DFT results

Ge₃Hf₃N₈ (P6̄), biaxial ε_∥ = -2%, (0001) plane
functional: TPSS
electron effective mass m*: 0.31 m0

CoFe₂Rb₃F₉ (P4/mmm)
functional: PBE+U
heat of formation: -2.73 eV per atom

GaIn₂P₃ (Imm2), uniaxial [010] strain of -0.8%
functional: PBEsol+D3
electron effective mass m*: 0.07 m0

AlMoTi₂C₂ (P6₃mc), biaxial ε_∥ = -2%, (112̄0) plane
functional: PET-OMat-S (machine-learned potential)
elastic strain energy: 12.69 meV atom⁻¹
⟨σ_∥⟩ (tension positive): -8.421 GPa

Ga3NSb2 (I-4m2)
functional: r2SCAN+rVV10
electronic density of states near the Fermi level (within about 0.2 eV): 0.304 states/eV per atom

monoclinic KO₃Cl (P2₁/m), shear strain of +2.25% between the [100] and [010] directions
functional: GGA-PBEsol
min. optical phonon freq. at Γ (imag. as negative): 51.62 cm-1
mean clamped-ion dielectric constant: 2.313
long-wavelength refractive index n_∞ averaged over polarisation directions: 1.521
lab value: unstrained KO3Cl (monoclinic, P21/m): refractive index 1.409 (at 589 nm, lower of two listed indices)

TaTiS₂Te₂, ultrathin sheet, ε_biax = +1% in plane
functional: GGA-PBE
electronic density of states near the Fermi level (within about 0.2 eV): 0.591 states/eV per atom

Li₄Au₂GePb (R3m)
functional: PBEsol+D3(BJ)
electronic density of states near the Fermi level (within about 0.2 eV): 0.257 states/eV per atom

rhombohedral perovskite cesium tribromogermanate
functional: r2SCAN meta-GGA
elastic constant C33: 15.49 GPa
elastic constant C44: 8.99 GPa
Voigt-Reuss-Hill Poisson ratio ν_VRH: 0.218
aggregate compressional wave velocity V_P: 2.271 km s⁻¹
S-wave velocity of the polycrystalline material: 1.364 km s⁻¹
Debye temperature derived from elastic moduli: 135.6 K

Al₆MoTi (P4/mmm), biaxial ε_∥ = -1.2%, (001) plane
functional: GGA-PBEsol
average volume per atom: 14.8 Å³/atom

zincblende aluminium arsenide (F4̄3m), shear strain of +4.5% between the [001] and [110] directions
functional: GGA-PBE
electron effective mass m*: 0.32 m0
lab value: unstrained AlAs (zincblende, F-43m): electron mass 0.35 m_e (X minimum)

indium orthophosphate (InPO₄) (Pnma), uniaxial [010] strain of -2.4%
functional: GGA-PBEsol
elastic strain energy: 3.217 meV atom⁻¹
uniaxial stress (tension positive): -3.154 GPa